First-principles data

clean Co(0001) compared with amorphous SiO₂ with an OH density of 4.1 nm⁻², initial uptake of trimethylaluminium with no inhibitor, precursor at 10 Pa
functional: transition-state theory on rev-vdW-DF2//r2SCAN+rVV10 (no better than guessing on published processes)
remark: this method missed its lab check on sticking probabilities; first steps on ideal surfaces, not a film's selectivity; one patch of a glass that a learned potential made; the slab has a lower form; this approach missed its lab check on selectivity; uptake on Co(0001) may be too high
log10 of the uptake selectivity for Co(0001) over SiO₂ (ratio of rates) at 150 °C: 0.0